trigonal Zr10AuBi6 [No. 162] by r2SCAN -> average imaginary part of the interband relative permittivity (800–2500 nm) 37
monoclinic Mg2RhGeSi [No. 12] by r2SCAN -> average imaginary part of the interband relative permittivity (800–2500 nm) 32
orthorhombic Ni2HfGe [No. 63] by r2SCAN -> average imaginary part of the interband relative permittivity (800–2500 nm) 24
Sc6Sb3As2Te [C2/m] by r2SCAN -> average imaginary part of the interband relative permittivity (800–2500 nm) 9.1
tetragonal LaCoRh2B [No. 123] by r2SCAN -> average imaginary part of the interband relative permittivity (800–2500 nm) 16
orthorhombic Y6Rh2Sn [No. 71] by r2SCAN -> average imaginary part of the interband relative permittivity (800–2500 nm) 35
tetragonal BaIrCuGa2 [No. 123] by r2SCAN -> average imaginary part of the interband relative permittivity (800–2500 nm) 2.8
Sr3Au9In2 [Immm] by r2SCAN -> average imaginary part of the interband relative permittivity (800–2500 nm) 44
VMoB2 [Pmc21] by r2SCAN -> average imaginary part of the interband relative permittivity (800–2500 nm) 39
hexagonal SrIr3B2 [No. 191] by r2SCAN -> average imaginary part of the interband relative permittivity (800–2500 nm) 20
hexagonal Nb4GaSnC2 [No. 187] by r2SCAN -> average imaginary part of the interband relative permittivity (800–2500 nm) 33
monoclinic Y6SbP2Te3 [No. 12] by r2SCAN+rVV10 -> average imaginary part of the interband relative permittivity (800–2500 nm) 14